DFT results

compound, system, functional, remark, reaction energy per added molecule (from 0 to 0.7 per nm²) [eV], reaction energy per added molecule (from 0.7 to 1.4 per nm²) [eV]
"model SiOCH: methylated a-SiO2, 2.8 Si-CH3 nm⁻², 1.4 OH nm⁻²", "inhibitor layer of (dimethylamino)dimethyl(octyl)silane (bound by SiMe2(nOct)(NMe2) + H* → SiC10H23* + C2H7N), supercell area of 1.45 nm²", ωB97M-V//r2SCAN+rVV10, r2SCAN+rVV10 missed its lab check on layers' densities and losses; one more molecule would fit; one patch of a glass that a learned potential made; the slab may have a lower form, -1.41, -0.34